Simulation summary

HgMg₂S₂Te in No. 156, +1% uniaxial deformation along [0001] by PBEsol → energy relative to the unstrained structure 0.447 meV/atom, σ_uniaxial (tensile > 0) 0.560 GPa
FK₃O₄Se in No. 140, [100], [001] shear strain component = +1.5% by r²SCAN → energy relative to the unstrained structure 0.312 meV/atom, τ 0.383 GPa
B₄MoNbReV in No. 38, under biaxial strain of -0.5% in the (100) plane by PET-OMAD-S (machine-learned potential) → energy relative to the unstrained structure 0.790 meV/atom, mean in-plane stress σ∥ (positive = tensile) -2.521 GPa
Ta2Co in I4/mcm, -1% biaxial strain in the (110) plane by PBEsol → energy relative to the unstrained structure 3.241 meV/atom, mean in-plane stress σ∥ (positive = tensile) -3.377 GPa
In5AlAs4Sb2 in Pmm2, +1.8% shear strain between [010] and [100] by TM → energy relative to the unstrained structure 0.461 meV/atom, τ 0.283 GPa
HT-GePtTi in No. 62, under biaxial strain of -0.75% in the (001) plane by PBEsol → energy relative to the unstrained structure 1.898 meV/atom, mean in-plane stress σ∥ (positive = tensile) -2.311 GPa
In₇Pt₄Rh₂Sn in No. 6, [100] axis strained by +1.6%, remaining dimensions unchanged by PET-MAD-S 1.6 (machine-learned potential) → energy relative to the unstrained structure 2.233 meV/atom, σ_uniaxial (tensile > 0) 2.116 GPa
Ba4Hf3O10 in I4/mmm, -3% uniaxial strain along [001] by PBEsol (remark: doubtful: two programs disagree under PBEsol) → energy relative to the unstrained structure 11.17 meV/atom
O₄ScY in No. 8, +1% biaxial strain in (001), no Poisson relaxation by PBEsol → energy relative to the unstrained structure 2.446 meV/atom, mean in-plane stress σ∥ (positive = tensile) 3.813 GPa
KNaO₆Ta₂ in No. 38, under biaxial strain of +4.5% in the (001) plane by MACE-MPA-0 (machine-learned potential) → energy relative to the unstrained structure 51.56 meV/atom, mean in-plane stress σ∥ (positive = tensile) 13.28 GPa
Fe₉Ge in No. 12, +1.6% uniaxial deformation along [001] by MACE-MPA-0 (machine-learned potential) → energy relative to the unstrained structure 2.968 meV/atom, σ_uniaxial (tensile > 0) 4.890 GPa
tetragonal O₃SnSr in No. 140, -1.2% uniaxial deformation along [110] by rigid-ion Morse (force field) → energy relative to the unstrained structure 1.401 meV/atom, σ_uniaxial (tensile > 0) -2.828 GPa